DFT results

According to r²SCAN, the (210) surface of B2 ZrCo (Pm-3m) has a specific surface energy of 2.28 J m-2.
At the GGA-PBEsol level, Sc4ZrN5(0 0 1) surface (No. 139) shows a specific surface energy of 1.45 J m-2.
According to r²SCAN, CuMg23Cd7InO32(1 1 0) surface (No. 8) has a specific surface energy of 1.21 J m-2.
According to r2SCAN+rVV10, Ra3ZnTe4(0 0 1) surface (No. 62) has a specific surface energy of 0.39 J m-2.
According to r²SCAN, Ti3NbTc4(1 0 1) surface (No. 139) has a specific surface energy of 2.98 J m-2.
At the r²SCAN level, the (211) surface of Co2VAl (Fm-3m) shows a specific surface energy of 3.04 J m-2.
At the GGA-PBEsol level, La3Mg3Ni2Ga(20-21) surface (No. 189) (nonmagnetic calculation) shows a specific surface energy of 1.00 J m-2.
According to r²SCAN, the (110) surface of Cu2Nb7TcO20F (Cm) has a specific surface energy of 1.08 J m-2.
According to r2SCAN+rVV10, NbPt7B(1 0 3) surface (No. 124) has a specific surface energy of 1.86 J m-2.
According to r²SCAN, Mn3Fe3BP2(11-21) surface (No. 189) has a specific surface energy of 1.88 J m-2.
According to r²SCAN, the (101) surface of ScNi (Cmcm) (no spin) has a specific surface energy of 1.49 J m-2.
According to r2SCAN+rVV10, Cs2SiP2(0 1 0) surface (No. 72) has a specific surface energy of 0.22 J m-2.
According to r²SCAN, chalcopyrite CGSe(1 0 1) surface (No. 122) has a specific surface energy of 0.47 J m-2.
At the r²SCAN level, Cs6CaGe8(3 0 2) surface (No. 205) shows a specific surface energy of 0.27 J m-2.
At the r²SCAN level, the (11-2) surface of Cs2TiW2TeO12 (C2/m) shows a specific surface energy of 0.80 J m-2.
According to r²SCAN, Ba3Sr9Bi4I4Br8(1 0 -1) surface (No. 12) has a specific surface energy of 0.25 J m-2.
According to r²SCAN, Y4Rh3(3 1 0) surface (No. 220) has a specific surface energy of 1.23 J m-2.
At the r2SCAN+rVV10 level, RbCa2Cl5(0 2 1) surface (No. 12) shows a specific surface energy of 0.19 J m-2.
According to r2SCAN+rVV10, Rb2Cu2ZrTe4(1 1 0) surface (No. 21) has a specific surface energy of 0.46 J m-2.
According to r²SCAN, the (11-21) surface of B5O3N3 (P-62m) (remark: may be polar) has a specific surface energy of 1.88 J m-2.
According to GGA-PBEsol, Ta2Ir2AlSb(1 0 2) surface (No. 122) has a specific surface energy of 2.37 J m-2.
According to r²SCAN, Mo3GaSi5(1 3 -1) surface (No. 5) has a specific surface energy of 2.10 J m-2.
At the r2SCAN+rVV10 level, Ag3Sn2Si3P6(2 1 1) surface (No. 217) (remark: may be polar) shows a specific surface energy of 1.08 J m-2.
According to r2SCAN+rVV10, Li3IrPd4Cd4In4(2 2 1) surface (No. 215) has a specific surface energy of 1.26 J m-2.
At the GGA-PBEsol level, BaCoGa6(1 0 2) surface (No. 123) (nonmagnetic calculation) shows a specific surface energy of 0.94 J m-2.
According to r²SCAN, Zr4SnB2N2(0001) surface (No. 156) has a specific surface energy of 1.93 J m-2.
At the GGA-PBEsol level, Ni2Sn(10-10) surface (No. 194) (nonmagnetic calculation) (remark: perhaps lowered by a distortion) shows a specific surface energy of 1.41 J m-2.
At the r²SCAN level, G-phase Mn6Ni16Si7(1 0 0) surface shows a specific surface energy of 2.30 J m-2.
At the r²SCAN level, Dy3Ni3Cu(0 0 1) surface (No. 63) (nonmagnetic calculation) shows a specific surface energy of 1.36 J m-2.
According to r2SCAN+rVV10, CdAl2SiP4(0 1 0) surface (No. 31) has a specific surface energy of 0.91 J m-2.
According to r²SCAN, LuHf2Pt3Sn2Bi(3 1 0) surface (No. 20) has a specific surface energy of 1.64 J m-2.
At the r²SCAN level, Pt7GaO15F(10-11) surface (No. 146) shows a specific surface energy of 1.37 J m-2.